reaction H2* → 2 H* on Si-terminated MnP-type RhSi(011) (axes b < a < c) by harmonic transition-state theory on RPBE//rev-vdW-DF2 (remark: DFT didn't follow the whole path) => log10 of the forward rate coefficient in s⁻¹ at 200 °C 6.7, log10 of the forward rate coefficient in s⁻¹ at 300 °C 7.3, log10 of the forward rate coefficient in s⁻¹ at 400 °C 7.7, lg(k<sub>rev</sub>/s⁻¹) at 300 °C, site-normalised, unit coverages 6.7, log10 of the reactive sticking coefficient at 300 °C -5.0
zinc-blende indium phosphide, Ga<sub>P</sub>, net spin 1 μB at charge -1 and 0 μB at charge -2 by HISS => ΔQ (-1/-2) 2.86 amu^½ Å, maximum displacement of any atom between the q = -1 and q = -2 geometries 0.12 Å
yttrium-doped wurtzite Al<sub>0.67</sub>Sc<sub>0.33</sub>N (16.7% of cation sites), (0001) film at -1% biaxial strain, one quasi-random Al24Sc16Y8N48 cell, single domain by DFT (LDA) (remark: not checked against measurements) => piezoelectric stress constant e33 3.01 C/m2, piezoelectric stress constant e31 -0.89 C/m2, piezoelectric stress constant e15 -0.31 C/m2, clamped-film piezoelectric coefficient e<sub>31</sub>,f -3.44 C/m2
amorphous indium zinc oxide with an atomic In:Zn ratio of 2:1, Zn atom (bonded to 4 O; to 5 O without the defect; 3.89 Å from the defect) at an O vacancy holding one H (charge +1; as H on metal; the missing O was bonded to 3 In; nearest metals In at 1.8 Å, In at 2.1 Å, In at 3.5 Å, In at 3.6 Å and In at 3.6 Å) by LAK on r2SCAN geometries (remark: such values missed their lab check; a learned potential made the glass; includes a lasting rearrangement of the glass) => ⁶⁷Zn quadrupole coupling constant (C_Q) 13.4 MHz
(0001) surface of β-Si<sub>3</sub>N<sub>4</sub> with NH<sub>2</sub> and NH coverages of 6.0 and 6.0 nm⁻², Cl atom (in BClH2N; bonded to B) of the adsorbed product of the step N-BCl2* + NH3 → N-BCl(NH2)* + HCl (earlier: BCl3 binds at N-H and loses Cl as HCl), coverage 0.67 per nm² by r2SCAN ΔSCF on r2SCAN+rVV10 geometries (remark: its lab check passed, but had no case like this; the product may have lower forms) => binding energy E<sub>b</sub> of the chlorine 2p3/2 level with respect to the vacuum level of the surface without adsorbates (calibrated to one measured line) 203.64 eV
amorphous In-Ga-Zn oxide (In:Ga:Zn = 2:3:1), O atom (bonded to 1 In and 2 Ga; 2.68 Å from the defect) at an O vacancy holding one H (charge -1; as H on metal; the missing O was bonded to 1 In and 2 Ga; nearest metals Ga at 1.6 Å, Ga at 2.2 Å, In at 2.5 Å, Ga at 2.7 Å and Ga at 3.5 Å) by DFT (r2SCAN) (remark: such values missed their lab check; a learned potential made the glass; it may ionize in a larger cell; metals trap two of the electrons, and in HSE06 such forms are almost never as stable as charge +1) => C_Q(¹⁷O) 5.74 MHz, η<sub>Q</sub> 0.31
the gas-phase dissociative ionization e⁻ + GeOF → GeF⁺ + O + 2 e⁻ by CCSD(T)//ωB97X-D3(BJ) (remark: not checked against measurements) => thermodynamic threshold energy at 0 K 11.53 eV
Ti-doped Σ5 (001) twist grain boundary in bcc Mo, one solute atom per 0.99 nm² by DFT (r2SCAN) (remark: not checked against measurements) => surface segregation energy from a substitutional site in bulk Mo, solute at its most stable site on either fracture surface (negative if bound) -0.17 eV
molybdenum mononitride (Pnma), vacancy-assisted copper migration, on Mo's site, paired with a vacancy of Mo, axes b < c < a by DFT (r2SCAN) (remark: a structure wasn't relaxed in its final electronic state) => net atomic charge of Cu from Bader analysis, lowest-energy state 0.75 e, μ(Cu) in the lowest-energy state 0.0 μ_B, ΔV<sub>rel</sub> (ground state) -4.8 Å^3, d<sub>min</sub>(Cu-N) in the lowest-energy configuration 1.94 Å
wurtzite CoO(0001) with 5.7 bridging OH per nm² (a model of cobalt's native oxide) versus amorphous SiO2 with 4.1 OH per nm², initial uptake of MoCl5 after the inhibitor acetylacetone (enol) (100 Pa; a layer with a one-molecule gap in each cell wherever it stays), precursor at 10 Pa by transition-state theory on r2SCAN+rVV10 (no better than guessing on published processes) (remark: this method missed its lab check on sticking probabilities; first steps on ideal surfaces, not a film's selectivity; one patch of a glass that a learned potential made; the slab has a lower form; this approach missed its lab check on selectivity; uptake on SiO2 may be too low; uptake on oxidised Co may be too high) => log₁₀ of the uptake selectivity ratio, oxidized Co over SiO<sub>2</sub>, at 250 °C 1.0, log₁₀ of the uptake selectivity ratio, oxidized Co over SiO<sub>2</sub>, at 400 °C 1.8
HF<sub>2</sub>⁻-mediated Y–O bond scission in the Y<sub>2</sub>O<sub>3</sub> model cluster YCl<sub>2</sub>(H<sub>2</sub>O)-OY(OH)<sub>2</sub>(H<sub>2</sub>O) in water, 3 further explicit waters, etchant at 1 mol/L, a path on which the metal first binds the new group by ωB97M-V/SMD//B3LYP-D4 (remark: this method missed its lab check; the change with temperature is unreliable; the metal has fewer neighbors than in many solids, so may react far more easily than its film; the metal may hold too few waters; ωB97M-V's barriers on metals are below measured ones; forms with a further bridge, which can be much lower, were left out) => Gibbs free energy barrier at 80 °C (largest rise from the reactants or any preceding minimum) 52.8 kJ/mol, log10 of the Eyring rate constant per bond (s⁻¹) at 80 °C and 1 M etchant 5.1
the reaction Ta(CH3CH(CH2)CH3)Br4* → TaBr4* + CH3CH(CH2)CH3* on Al-terminated Al3Ta(110) by RPBE//rev-vdW-DF2 (remark: this method puts whole depositions too far uphill) => ΔE<sub>rxn</sub> (species adsorbed separately) -1.16 eV
amorphous In-Ga-Zn-O (In:Ga:Zn = 1:1:4), O atom (bonded to 3 In and 1 Zn; 3.16 Å from the defect) at an O vacancy holding one H (charge -1; as H on metal; the missing O was bonded to 4 Zn; nearest metals Zn at 1.5 Å, Zn at 1.7 Å, In at 2.1 Å, Zn at 2.7 Å and Zn at 3.3 Å) by LAK on r2SCAN geometries (remark: such values missed their lab check; a learned potential made the glass; it may ionize in a larger cell; metals trap two of the electrons, and in HSE06 such forms are almost never as stable as charge +1) => C_Q(¹⁷O) 2.29 MHz
wurtzite GaN (P63mc), interstitial N next to interstitial N, charge +1, spin 1/2, about C1 symmetry, nucleus: Ga with 4 N at 1.85 to 2.01 Å and 2 Ga at 2.72 to 2.73 Å, 1.85 Å from the atom with the most spin by hybrid DFT (HSE06) (remark: the isotropic part lacks core polarization) => principal value of A(⁶⁹Ga) closest to zero 39.5 MHz, middle principal value of A(⁶⁹Ga) by magnitude 43.4 MHz, ⁶⁹Ga principal hyperfine coupling constant (largest in magnitude) 52.8 MHz
vacancy-compensated Yb-doped Pca2₁ HfO<sub>2</sub>, Yb on 6.25% of cation sites and vacancies on 1.56% of O sites, stress-free, one quasi-random Hf30Yb2O63 cell by r2SCAN+rVV10 (remark: not checked against measurements) => arithmetic mean of the Voigt and Reuss bulk moduli 223 GPa, G<sub>VRH</sub> 112 GPa
Ca<sub>3</sub>Rh<sub>8</sub>B<sub>6</sub> (Fmmm), r2SCAN structure, axes a < b < c by LAK => ballistic conductance per unit area across the (001) plane 0.321 ×10¹⁵ S/m², ballistic conductance per unit area across the (100) plane 0.352 ×10¹⁵ S/m², ballistic conductance per unit area across the (010) plane 0.293 ×10¹⁵ S/m², ballistic conductance per unit area across the (110) plane 0.340 ×10¹⁵ S/m², ballistic conductance per unit area across the (101) plane 0.357 ×10¹⁵ S/m², ballistic conductance per unit area across the (011) plane 0.323 ×10¹⁵ S/m²
amorphous InGaZnO<sub>4</sub> surface with an OH density of 6.9 nm⁻², reaction [C6H6N]* + Hf(NMe2)4 → NMe2* + [C6H6N]Hf(NMe2)3 (Hf(NMe2)4 = tetrakis(dimethylamido)hafnium) at a full inhibitor layer of aniline (bound by aniline + OH* → C6H6N* + H2O; 4.3 per nm²), less one molecule per cell,, 1.16 nm² cell, gas at 10 Pa by transition-state theory on HSE06-D3(BJ)//r2SCAN+rVV10 (remark: not checked against measurements; its electronic state is in doubt; may be too low, as electrons probably enter the slab's coarsely sampled conduction band; one patch of a glass that a learned potential made; the slab has a lower form; with estimated vibrations) => log10 of the forward rate constant from the adsorbed state (s⁻¹) at 250 °C -20.4
self-trapped holes (a peroxide at charge +2) in amorphous In-Ga-Zn oxide (In:Ga:Zn = 1:3:6), on atoms within a few Å of an O site at the top of the valence band, originally bonded to Zn at 1.87 Å, Zn at 1.91 Å, Zn at 1.92 Å, Fermi level at the conduction band minimum, against the perfect film by DFT (r2SCAN) (remark: a learned potential made the glass; not checked against measurements, and a related check on crystals missed; a single hole may be bound too weakly; one site in one model; the holes would rather be in the valence band) => formation energy in charge state +1 1.42 eV
(Sc + P)-doped rutile TiO<sub>2</sub> (8-f.u. cell, Ti sites substituted with 1 Sc and 1 P), lowest arrangement found, stress-free, space group Cm, the ideal rutile cell's axes a ≤ b by r2SCAN+rVV10 (remark: not checked against measurements; the cell is polar, so this may be a frozen ferroelectric's response; undoped rutile TiO2 comes out much too soft; includes local shifts around the defects) => polarization estimated from nominal ionic charges 19.5 μC cm⁻²
quartz (silica) (P3<sub>2</sub>21), P<sub>Si</sub>-C<sub>O</sub>, charge +1, spin 1, about C1 symmetry, nucleus: O with 1 P at 1.53 Å and 1 Si at 1.68 Å, 2.65 Å from the atom with the most spin by DD-PBE0 on HSE06 geometries => ¹⁷O isotropic hyperfine coupling constant -2.62 MHz, ¹⁷O anisotropic hfi parameter (A∥ − a)/2 -2.39 MHz, quadrupolar coupling constant χ of oxygen-17 -7.25 MHz, ∫(ρ↑ − ρ↓) dV over the atom's Voronoi cell 0.032 electrons
4H-silicon carbide, B<sub>i</sub> by DFT (r2SCAN) => Bader charge of the B atom in charge state +3 1.77 e, Bader charge of the B atom in charge state +2 1.37 e, Bader charge of the B atom in charge state +1 0.75 e, Bader charge of the B atom in charge state -1 -0.64 e
Y<sub>6</sub>Pt<sub>13</sub>Al<sub>4</sub> (Im-3m), r2SCAN structure by DFT-PBEsol => average carrier speed at the Fermi level 4.64 ×10⁵ m/s
slab model of the tetragonal HfO<sub>2</sub> (112) surface (P42/nmc, free-standing, 8 cation layers), indexed on a 3.6 × 3.6 × 5.2 Å cell, with 3 H2O taken up on each face per 36 Å² cell by one-shot HSE06 on r2SCAN+rVV10 orbitals and geometries (remark: not checked against measurements) => E(parent bulk) − E(monoclinic P21/c bulk) 155.5 meV per cation
Re<sub>2</sub>C (P6<sub>3</sub>/mmc) by RPBE (remark: not checked against measurements) => e-ph coupling constant 0.253, λ<sub>tr</sub> (∥ a) 0.286, transport electron-phonon coupling strength λ<sub>tr</sub> for current along c 0.287, logarithmic mean phonon energy, ω<sub>log</sub> 29.6 meV
an isolated pair of neutral Ca and In atoms, lowest electronic state found, head-on collision, by centre-of-mass energy by scalar-relativistic ωB97M-V (remark: not checked against measurements) => distance of closest approach at 1 eV 2.452 Å, distance of closest approach at 3 eV 2.138 Å, distance of closest approach at 10 eV 1.772 Å, distance of closest approach at 30 eV 1.444 Å, distance of closest approach at 100 eV 1.110 Å, distance of closest approach at 300 eV 0.836 Å
H added to a threefold-coordinated Si atom (bonded to three C) near the 4H-SiC(1-100)–SiO<sub>2</sub> interface, 0.4 Å into the 4H-SiC from interface 2 by HISS (remark: one site in one model; a lower structure may be missing; the defect moves or rebonds away from this site; the same calculation in HSE06 missed its lab check) => binding energy E<sub>b</sub> referenced to an isolated H atom, positive for a bound state, with the defect charge unchanged at +1 1.65 eV, E<sub>bind</sub> relative to an isolated H atom (Fermi energy at the 4H-SiC VBM, positive for exothermic binding) 1.65 eV
gas-phase dissociation IrCp(CO)(N2) → Ir(CO)(N2) + Cp by PBE0-D3(BJ)//ωB97X-D3(BJ) (remark: not checked against measurements) => bond strength (BDE, 0 K) 3.49 eV
an isolated pair of neutral Cr and As atoms, lowest electronic state found, relative to the separate atoms by scalar-relativistic PBE0 (remark: not checked against measurements) => energy relative to the separated atoms at R = 2 Å -1.083 eV, energy relative to the separated atoms at R = 2.2 Å -1.727 eV
hexagonal wurtzite AlN having Zn on 6.25% of its cation sites and compensating vacancies on 2.08% of its N sites, stress-free, one quasi-random Al45Zn3N47 cell, single domain by DFT (LDA) (remark: not checked against measurements) => piezoelectric stress constant e33 1.70 C/m2, piezoelectric stress constant e31 -0.61 C/m2, piezoelectric stress constant e15 -0.36 C/m2, clamped-film piezoelectric coefficient e<sub>31</sub>,f -1.16 C/m2
amorphous indium zinc oxide with an atomic In:Zn ratio of 1:5, In atom (neighbours O at 2.11, 2.11, 2.12, 2.17 and 2.32 Å; nearest metal Zn at 2.89 Å; 2.74 Å from the defect) at interstitial H (charge 0; as H on metal; nearest metals Zn at 1.6 Å, Zn at 1.8 Å, In at 2.7 Å, Zn at 2.9 Å and Zn at 2.9 Å) by DFT (r2SCAN) (remark: a learned potential made the glass; the structure isn't a minimum in HSE06; this form is never the stable one in HSE06) => s-orbital spin population in the atom's PAW sphere -0.002 electrons, p spin population ρ<sub>p</sub> inside the atom's PAW sphere -0.002 electrons, d-projected spin population within the atomic PAW sphere 0.000 electrons
hydrogenated amorphous silicon (a-Si:H) containing 10% hydrogen (H<sub>12</sub>Si<sub>108</sub> supercell), one CO2 molecule, at one cell's lowest site, centred 2.53 Å from the nearest atom of the undisturbed glass, closest contact O to H 2.52 Å by r2SCAN+rVV10 (remark: not checked against measurements; a learned potential made the glass; for the intact gas, which may also react with the glass) => binding energy of the dissolved species in the host (free gas as zero, negative if bound) -0.33 eV, solution-energy zero-point correction ΔE<sub>ZPE</sub> 0.02 eV
one Rh atom dissolved in the fluorosilicate dielectric (SiOF) with 7% F, charge 0, mean over cells' lowest sites by DFT (r2SCAN) (remark: the glass is a bond-switching model) => electrons lost by Rh according to Bader charge analysis 0.03 e, spin moment of the whole cell (N↑ − N↓) 1 μ_B